Simulation summary

[WC] Mg2NF [I41/amd], (001) surface, 5.0 Å film: electron affinity χ = 2.35 eV
[DFT (r2SCAN)] Cs2GeF2Cl4 [No. 139], (1 0 0) surface, film thickness 7.0 Å: electron affinity χ = 3.09 eV
[HSE12s] VPO5, sheet: electron affinity χ = 5.47 eV
[vdW-DF-C09] BaAgInP2 [No. 12], (1 0 0) surface, film thickness 12.9 Å: electron affinity χ = 3.25 eV
[hybrid DFT (HSE06)] AlHfNbO6 [No. 102], (1 0 0) surface, film thickness 4.7 Å: electron affinity χ = 3.75 eV
[HSE06+D3] MoSTe [No. 59], sheet, 2 ML: electron affinity χ = 3.86 eV
[WC] Li2TaO3 [No. 12], (0 1 0) surface, film thickness 13.2 Å: electron affinity χ = 3.06 eV
[r2SCAN+D3(BJ)-ATM] AgCd2AlSe4 [No. 121], (1 0 0) surface, film thickness 15.0 Å: electron affinity χ = 4.95 eV
[r2SCAN+D3(BJ)] SrMgGe [No. 62], (0 0 1) surface, film thickness 4.2 Å: electron affinity χ = 1.87 eV
[DFT (LDA)] NaC [No. 71], (0 1 0) surface, film thickness 13.5 Å: electron affinity χ = 2.18 eV
[rVV10] HfZrS4 [C2/c], sheet, 1 layer: electron affinity χ = 5.32 eV
[DFT (r2SCAN)] Rb2CuAuCl2Br4 [No. 139], (1 0 0) surface, film thickness 7.4 Å: electron affinity χ = 5.19 eV